| formula | symmetry | case | functional | computed widest gap near the Fermi level [eV] | computed gap between filled and empty levels [eV] |
|---|---|---|---|---|---|
| GaAl3BAs5 | R3m | Si_Ga defect, substituted fraction x = 1/4 | PBEsol | 0.430 | 0.000 |
| GaB5P6 | Cm | - | GFN1-xTB (tight binding) | 0.590 | 0.590 |
| YSI | - | Cl_S defect in a sheet, substituted fraction x = 1/12 | HSE06 | 3.449 | 0.000 |
| Sn3Ge5SeTe7 | P1 | - | r2SCAN | 0.345 | 0.345 |
| In4Al3As4Sb3 | Imm2 | - | HSE06 | 0.744 | 0.744 |
| InSiTe3 | P-31m | Ta substituting for In, 1 in 6 | r2SCAN | 0.372 | 0.000 |
| GaAl2Te3 | C2/m | Si_Al defect (next to 1 Al and 3 Te), substituted fraction x = 1/12 | HSE06+D3(BJ) | 1.774 | 0.000 |
| Zr4S7Se | - | sheet | LDA | 0.978 | 0.978 |